crystal & space group & case & method & remark & result \\
\hline
copper & Fm-3m, No. 225 & phosphorus atoms randomly occupying copper lattice sites, mean over directions with stationary atoms, 5.8 defects for every 100 sites of the host lattice & PBEsol + Kubo-Greenwood & not checked against measurements & residual resistivity ρ0 32.1 μΩ·cm; ratio of residual resistivity ρ0 to defect content 5.6 μΩ cm per % of sites \\
methylated a-SiO2 (SiOCH model) with 2.8 Si-CH3 and 1.4 OH per nm² & - & H2O adsorbed on a full inhibitor layer of acetic acid (bound by AcOH + OH* → C2H3O2* + H2O; 0.7 per nm²), cell footprint 1.45 nm² & r2SCAN+rVV10 & one patch of a glass that a learned potential made; the slab may have a lower form & nearest-neighbor distance from the molecule's H to surface O 1.97 angstrom; Q_Bader(adsorbate) -0.03 e \\
the aqueous equilibrium [Fe(H2O)6]³⁺ + C2H3O3⁻ ⇌ [Fe(C2H3O3)(H2O)4]²⁺ + 2 H2O & - & ligand, in any protonation state: glycolate & PBE0-D3(BJ)/SMD//B3LYP-D4 with 12 explicit outer waters & the same calculation in ωB97M-V/SMD missed its lab check; the method's mean absolute error on like measurements is 2.2 log units & log K for binding at 25 °C 6.0 \\
CaZrO3 crystallized in a perovskite lattice & - & biaxially strained (110) film, ε = 0%, space group P-1 & r2SCAN+rVV10 & not checked against measurements & effective co-ordination number of zirconium 6; largest Zr displacement magnitude u_max from ideal positions 0.00 angstrom; largest O displacement magnitude u_max from ideal positions 0.65 angstrom \\
the aqueous cleavage of the Si-N bond of Si(NH2)3-NH2 (a cluster model of silicon nitride) by F⁻ & - & 3 further explicit waters, etchant at 1 mol/L, associative path & DLPNO-CCSD(T)/CBS//B3LYP-D4 plus ωB97M-V/SMD solvation & this method missed its lab check; the change with temperature is unreliable; ωB97M-V's Si-N barriers are far below those from measured etch rates & lg(k/s⁻¹) per bond from Eyring theory at 80 °C and c(etchant) = 1 mol/L -0.8 \\
amorphous InGaZnO4 & - & O atom (bonded to 2 In, 1 Ga and 1 Zn; 3.27 Å from the defect) at an O vacancy (charge 0; the missing O was bonded to 1 Ga and 3 Zn; nearest metals Zn at 1.7 Å, Zn at 1.8 Å, Ga at 1.8 Å, Zn at 2.6 Å and In at 3.4 Å) & LAK on r2SCAN geometries & such values missed their lab check; a learned potential made the glass & ¹⁷O quadrupolar coupling constant C_Q 2.14 MHz \\
amorphous oxide with a metal composition of In:Ga:Zn = 1:3:6 & - & O atom (bonded to 2 Ga and 2 Zn; to 2 Ga and 1 Zn without the defect; 3.62 Å from the defect) at interstitial H (charge -1; as H on metal; nearest metals Ga at 1.7 Å, Zn at 1.8 Å, Ga at 2.2 Å, Ga at 2.6 Å and In at 3.5 Å) & r2SCAN & not checked against measurements; a learned potential made the glass; usually not the lowest form at this charge; without the cell's charged background, about 0.2 eV higher per unit of positive charge; with the core hole its sign may differ & initial-state chemical shift of the O 1s binding energy from its mean in the defect-free film 0.10 eV; initial-state O 1s core-level binding energy shift relative to the same atom in the defect-free structure 0.11 eV \\
gas-phase dissociative electron attachment e⁻ + n-C5H12 → CH3CHCH2CH2CH3⁻ + H & - & parent molecule: pentane & B2GP-PLYP-D3(BJ)//ωB97X-D3(BJ) & not checked against measurements & thermodynamic threshold (T = 0 K) 4.30 eV \\